First-principles data

According to MACE-MPA-0+D3(BJ) (machine-learned potential), MgZnO2 (Pmma) (+1% biaxial strain in the (100) plane) has a volume of 11.4 Å³ per atom.

According to SevenNet-0 (machine-learned potential), ScVMnOs (F-43m) has a volume of 14.8 Å³ per atom.

According to DFT-PBE, NbSiC2 (P3m1) ((11-20) plane strained biaxially by +1.2%) has a volume of 12.6 Å³ per atom.

According to SevenNet-l3i5 (machine-learned potential), Zr2N2O (I4/mmm) has a volume of 18.3 Å³ per atom.